Formula, Symmetry, Case, Method, Remark, γ_surf [J/m^2]
Cs2Pt, P63/mmc, (10-10) surface, GGA-PBE, perhaps lowered by a distortion, 0.1
Zr2AsTe2, #166, (0001) slab, r²SCAN, -, 0.1